Simulation summary

## NiGaMoO4 [Imma]
r2SCAN+U results
net spin moment: 0.00 μ_B/atom

## GdLuY2RuBr5 [P1]
r2SCAN+U results
remark: the magnetic order is undecided
net spin moment: 0.35 μ_B/atom

## CoCO3F [P2/m]
r2SCAN+U+rVV10 results
remark: the magnetic order is undecided
net spin moment: 0.50 μ_B/atom

## InV2O6 [P21/m]
r2SCAN results
net spin moment: 0.11 μ_B/atom